According to HSE06, the (011) surface of monazite-type LaCrO₄ (outermost layer O, subsurface O and LaCr, from the bulk band edges) has an electron affinity of 4.32 eV.